Computed values

When the (110) surface plane of tetragonal Sc₅RuPd₄ (space group P4/mmm, #123) (4.6 Å thick layer) is calculated with HSE06 (remark: doubtful: it includes the strain energy of another functional's geometry), the E_surf is 1.4 J/m².